Calculated properties

crystal & case & theory & N(E) within ~0.2 eV of EF [states/eV per atom] & spin polarisation near the Fermi level [%] & maximum site-projected spin moment [μ_B] \\
\hline
Fe2Pt & (001) film, about 11 Å thick & r2SCAN meta-GGA & 0.796 & -62.10 & 3.416 \\